First-principles data

V_C near the nitrided SiO2/4H-SiC interface on the polar faces, 5.8 Å into the 4H-SiC from interface 2, the C face, (000-1), of 4H-SiC against nitrided SiO2, at a site bonded to 4 Si by HISS (remark: one site in one model; shallow levels aren't counted) => trap charge state in equilibrium with EF at Ev of 4H-SiC 2 e, thermodynamically stable charge state with the Fermi level at the 4H-SiC CBM -2 e
C_i near the Al2O3/4H-SiC(0001) interface, C-face (000-1) 4H-SiC/a-Al2O3 interface 2, 1.7 Å into the Al2O3, 1 Al + 2 O bonds when charged 0, 2 Al + 1 O bonds when charged -4 by r2SCAN (remark: one site in one model; shallow levels aren't counted; includes a wider rearrangement of the stack; its rebonding leaves an atom further out short of a bond; involves a charge that breaks a bond of the interface's own; the defect moves or rebonds away from this site) => trap charge state in equilibrium with EF at Ev of 4H-SiC 0.00 e, thermodynamically stable charge state with the Fermi level at the 4H-SiC CBM -4 e